First-principles data

| crystal | space group | theory | excess enthalpy over a mechanical mixture of P63/mmc KCuS and P63/mmc NaCuS [meV atom⁻¹] |
|---|---|---|---|
| K3NaCu4S4 | C2/m | HSE | 11.29 |
| KNa3Cu4S4 | C2/m | HSE | 11.20 |